compound	symmetry	case	functional	remark	result
alpha-AlF3	R-3c	Ag interstitial	DD-RSH-CAM	a lower state may be missing; the carriers may be the host's own; a charge may not be stable; a further charge may be stable; this method missed its lab check	highest stable charge 3 e
orthorhombic Sb2Se3	Pnma	B dopant on a Se site, at the 4c position, 5 × Sb at ⟨d⟩ = 3.00 Å	DD-RSH-CAM	a lower state may be missing	highest stable charge 5 e
orthorhombic Ta3N5	-	Pd interstitial	r²SCAN with HSE06 band edges	a lower state may be missing; a further charge may be stable	highest stable charge 2 e; lowest stable charge 0.00 e
orthorhombic ordered Mg0.5Zn0.5O	Pmc2_1	Cu dopant on a Mg site, ordered phase of the alloy	DD-RSH-CAM	a further charge may be stable; this method missed its lab check	highest stable charge 3 e; lowest stable charge 0.00 e
2H-MoSe2	P6_3/mmc	Au interstitial	HSE06	a lower state may be missing; a further charge may be stable; this method missed its lab check	highest stable charge 1 e; lowest stable charge -1 e
monoclinic ordered In0.125Al0.875N	Cm	Pd dopant on an In site, ordered phase of the alloy	HSE06	a charge may not be stable	highest stable charge 2 e; lowest stable charge -3 e
ZnTe	-	Pt dopant on a Zn site	r²SCAN+rVV10 with HSE06 band edges	a further charge may be stable	highest stable charge 0.00 e; lowest stable charge -2 e
tetragonal perovskite PbTiO3	-	Mn dopant on a Ti site	HSE06	this method missed its lab check	highest stable charge 0.00 e